According to DFT (r2SCAN), interstitial C diffusion in CoAl [Pm-3m, No. 221] (at the top of the highest barrier on the 3D diffusion pathway, 4 Co and 2 Al neighboring C) (remark: run without spin, though r2SCAN would give the crystal moments) has a shortest C-Co interatomic distance of 1.81 angstrom, a shortest C-Al interatomic distance of 1.86 angstrom, a separation of the carbon atom from the closest ideal C-neighboring aluminum lattice site of 1.52 angstrom and a jump length of C of 1.41 angstrom.